First-principles data

Compound; System; Theory; Remark; Result
antipolar orthorhombic (Pbca) Hf0.5Zr0.5O2 with N on 3.12% of the anion sites and F on 3.12% of the anion sites; stress-free, one quasi-random Hf16Zr16O60N2F2 cell; LDA; not checked against measurements; "shortest edge of the pseudocubic cell 4.977 Å; middle edge of the pseudocubic cell 5.034 Å; longest edge of the pseudocubic cell 5.193 Å"
amorphous phase of In-Ga-Zn-O with 5:1:3 cation stoichiometry; In atom (bonded to 5 O at 2.03 to 2.33 Å), defect-free, quenched sample 5; r²SCAN; "such values missed their lab check, which had only other elements; a learned potential made the glass"; "quadrupole coupling C_Q of ¹¹⁵In 245 MHz; field-gradient asymmetry η 0.30"